We ran r²SCAN on hexagonal BaTcO$_3$ and found that its root-mean-square displacement of Ba along one axis at 0 K is 0.036 angstrom, its root-mean-square displacement of Tc along one axis at 0 K is 0.030 angstrom and its root-mean-square displacement of O along one axis at 0 K is 0.057 angstrom.

When CaNi2O4 [P2/c] is calculated with r2SCAN+U, the root-mean-square displacement of Ca along one axis at 0 K is 0.047 angstrom, the root-mean-square displacement of Ni along one axis at 0 K is 0.035 angstrom and the root-mean-square displacement of O along one axis at 0 K is 0.054 angstrom.

We ran r2SCAN+rVV10 on B$_2$H$_6$ [P2$_1$/c, no. 14] and found that its root-mean-square displacement of B along one axis at 0 K is 0.101 angstrom and its root-mean-square displacement of H along one axis at 0 K is 0.175 angstrom.

When Sr2MgGe2O7 [P-421m] is calculated with r²SCAN, the root-mean-square displacement of Sr along one axis at 0 K is 0.043 angstrom, the root-mean-square displacement of Mg along one axis at 0 K is 0.051 angstrom, the root-mean-square displacement of Ge along one axis at 0 K is 0.037 angstrom and the root-mean-square displacement of O along one axis at 0 K is 0.062 angstrom.

When Dy$_3$GaS$_6$ [Cmc2$_1$, no. 36] is calculated with r²SCAN, the root-mean-square displacement of Dy along one axis at 0 K is 0.035 angstrom, the root-mean-square displacement of Ga along one axis at 0 K is 0.043 angstrom and the root-mean-square displacement of S along one axis at 0 K is 0.050 angstrom.

We ran r²SCAN on Bi4O7 [P-1] and found that its root-mean-square displacement of Bi along one axis at 0 K is 0.032 angstrom and its root-mean-square displacement of O along one axis at 0 K is 0.064 angstrom.

We ran r2SCAN+rVV10 on RbMgI$_3$ [Pnma, no. 62] and found that its root-mean-square displacement of Rb along one axis at 0 K is 0.057 angstrom, its root-mean-square displacement of Mg along one axis at 0 K is 0.067 angstrom and its root-mean-square displacement of I along one axis at 0 K is 0.047 angstrom.

When Ta3Al2C [P4132] is calculated with r²SCAN, the root-mean-square displacement of Ta along one axis at 0 K is 0.027 angstrom, the root-mean-square displacement of Al along one axis at 0 K is 0.047 angstrom and the root-mean-square displacement of C along one axis at 0 K is 0.050 angstrom.

When Ba$_6$Ni$_5$O$_{15}$ [R32, no. 155] is calculated with r2SCAN+U, the root-mean-square displacement of Ba along one axis at 0 K is 0.036 angstrom, the root-mean-square displacement of Ni along one axis at 0 K is 0.037 angstrom and the root-mean-square displacement of O along one axis at 0 K is 0.057 angstrom.

We ran r²SCAN on NH$_4$CsF$_2$ [Pnma, no. 62] and found that its root-mean-square displacement of Cs along one axis at 0 K is 0.051 angstrom, its root-mean-square displacement of N along one axis at 0 K is 0.078 angstrom, its root-mean-square displacement of H along one axis at 0 K is 0.136 angstrom and its root-mean-square displacement of F along one axis at 0 K is 0.085 angstrom.

When Mg$_3$MnSe$_4$ [Pmn2$_1$, no. 31] is calculated with r2SCAN+rVV10, the root-mean-square displacement of Mg along one axis at 0 K is 0.061 angstrom, the root-mean-square displacement of Mn along one axis at 0 K is 0.052 angstrom and the root-mean-square displacement of Se along one axis at 0 K is 0.047 angstrom.

We ran r²SCAN on SrAlB$_3$O$_7$ [Cmme, no. 67] and found that its root-mean-square displacement of Sr along one axis at 0 K is 0.038 angstrom, its root-mean-square displacement of Al along one axis at 0 K is 0.043 angstrom, its root-mean-square displacement of B along one axis at 0 K is 0.048 angstrom and its root-mean-square displacement of O along one axis at 0 K is 0.048 angstrom.

We ran r²SCAN on UFe2Ge2 [#139] and found that its root-mean-square displacement of U along one axis at 0 K is 0.033 angstrom, its root-mean-square displacement of Fe along one axis at 0 K is 0.049 angstrom and its root-mean-square displacement of Ge along one axis at 0 K is 0.043 angstrom.

We ran r²SCAN on CuZnRhF6 [P42nm] and found that its root-mean-square displacement of Cu along one axis at 0 K is 0.047 angstrom, its root-mean-square displacement of Zn along one axis at 0 K is 0.043 angstrom, its root-mean-square displacement of Rh along one axis at 0 K is 0.034 angstrom and its root-mean-square displacement of F along one axis at 0 K is 0.065 angstrom.

When Ca3In2As4 [Pnnm] is calculated with r2SCAN+rVV10, the root-mean-square displacement of Ca along one axis at 0 K is 0.055 angstrom, the root-mean-square displacement of In along one axis at 0 K is 0.040 angstrom and the root-mean-square displacement of As along one axis at 0 K is 0.043 angstrom.

We ran r2SCAN+U on Zn$_2$CrV$_3$O$_8$ [R-3, no. 148] and found that its root-mean-square displacement of Zn along one axis at 0 K is 0.040 angstrom, its root-mean-square displacement of Cr along one axis at 0 K is 0.036 angstrom, its root-mean-square displacement of V along one axis at 0 K is 0.038 angstrom and its root-mean-square displacement of O along one axis at 0 K is 0.051 angstrom.

When Ru4Al3B2 [P4/mmm] is calculated with r²SCAN, the root-mean-square displacement of Ru along one axis at 0 K is 0.031 angstrom, the root-mean-square displacement of Al along one axis at 0 K is 0.047 angstrom and the root-mean-square displacement of B along one axis at 0 K is 0.058 angstrom.

When Zr$_3$NbC$_4$ [R-3m, no. 166] is calculated with r²SCAN, the root-mean-square displacement of Zr along one axis at 0 K is 0.030 angstrom, the root-mean-square displacement of Nb along one axis at 0 K is 0.033 angstrom and the root-mean-square displacement of C along one axis at 0 K is 0.052 angstrom.

We ran r²SCAN on EuCu2Ge2 [I4/mmm] and found that its root-mean-square displacement of Eu along one axis at 0 K is 0.035 angstrom, its root-mean-square displacement of Cu along one axis at 0 K is 0.048 angstrom and its root-mean-square displacement of Ge along one axis at 0 K is 0.042 angstrom.

We ran r²SCAN on La$_2$Si$_2$O$_7$ [P1, no. 1] and found that its root-mean-square displacement of La along one axis at 0 K is 0.033 angstrom, its root-mean-square displacement of Si along one axis at 0 K is 0.041 angstrom and its root-mean-square displacement of O along one axis at 0 K is 0.058 angstrom.

We ran r²SCAN on HoSeF [Pnma, no. 62] and found that its root-mean-square displacement of Ho along one axis at 0 K is 0.034 angstrom, its root-mean-square displacement of Se along one axis at 0 K is 0.042 angstrom and its root-mean-square displacement of F along one axis at 0 K is 0.065 angstrom.

We ran r²SCAN on La$_3$SbO$_7$ [Cmcm, no. 63] and found that its root-mean-square displacement of La along one axis at 0 K is 0.033 angstrom, its root-mean-square displacement of Sb along one axis at 0 K is 0.029 angstrom and its root-mean-square displacement of O along one axis at 0 K is 0.059 angstrom.

We ran r²SCAN on ScAu$_4$ [I4/m, no. 87] and found that its root-mean-square displacement of Sc along one axis at 0 K is 0.044 angstrom and its root-mean-square displacement of Au along one axis at 0 K is 0.033 angstrom.

We ran r2SCAN+U+rVV10 on α-CoI2 [P-3m1] and found that its root-mean-square displacement of Co along one axis at 0 K is 0.052 angstrom and its root-mean-square displacement of I along one axis at 0 K is 0.044 angstrom.